Computed values

Th2GeON in I-4m2 by DFT (r2SCAN) => calculated density 9.19 g/cm^3, E_compound − E_competing phases 53 meV atom⁻¹, E_coh per atom 6.86 eV/atom, electronic DOS g(EF) 0.20 per eV per atom
YAl2Ge2 in P-3m1 by DFT (r2SCAN) => calculated density 4.62 g/cm^3, E_compound − E_competing phases -22 meV atom⁻¹, E_coh per atom 4.30 eV/atom, electronic DOS g(EF) 0.30 per eV per atom
alane in Pm-3m by DFT (r2SCAN) => calculated density 1.28 g/cm^3, E_compound − E_competing phases 25 meV atom⁻¹, E_coh per atom 2.69 eV/atom; vs experimental value: AlH3 (R-3c): cohesive energy = 2.67 eV per atom; AlH3 (α, R-3c): density = 1.477 g/cm³
NaZnInTe3 in P2_1 by DFT (r2SCAN) => calculated density 4.64 g/cm^3, E_compound − E_competing phases 24 meV atom⁻¹, E_coh per atom 2.63 eV/atom
V14OsSb in Pm-3m by DFT (r2SCAN) => calculated density 7.75 g/cm^3, E_compound − E_competing phases 36 meV atom⁻¹, E_coh per atom 4.90 eV/atom, electronic DOS g(EF) 1.00 per eV per atom
SrIrB in Cmce by DFT (r2SCAN) => calculated density 8.16 g/cm^3, E_compound − E_competing phases 14 meV atom⁻¹, E_coh per atom 5.63 eV/atom, electronic DOS g(EF) 0.27 per eV per atom
BaAuAs in Cmcm by r2SCAN+rVV10 => calculated density 7.88 g/cm^3, E_compound − E_competing phases 88 meV atom⁻¹, E_coh per atom 4.03 eV/atom
CsYHgSe3 in Cmcm by r2SCAN+rVV10 => calculated density 5.91 g/cm^3, E_compound − E_competing phases -12 meV atom⁻¹, E_coh per atom 3.79 eV/atom; vs experimental value: density = 5.954 g/cm³ (orthorhombic, calculated from X-ray cell)